LDA (VWN) gives TaReS2Se2 [P-6m2] a mean density of states in a window of roughly ±0.2 eV centred on E_F of 0.737 states/eV per atom.
GGA-PBEsol gives In2FeF4 [I4/mmm] a mean density of states in a window of roughly ±0.2 eV centred on E_F of 0.737 states/eV per atom, a spin polarisation near the Fermi level of -97.09 % and a largest local spin magnetic moment μ_spin of 3.380 μB.
LDA predicts that Ba2RuNbO6 [P4/mmm] ((110) biaxial strain, ε = -1.5%) has a mean density of states in a window of roughly ±0.2 eV centred on E_F of 0.423 states/eV per atom, a spin polarisation near the Fermi level of -0.93 % and a largest local spin magnetic moment μ_spin of 0.195 μB.
PBE+D3(BJ)+U gives Cu2ZnSnO4 [P4mm] (at 3 GPa) a mean density of states in a window of roughly ±0.2 eV centred on E_F of 0.270 states/eV per atom.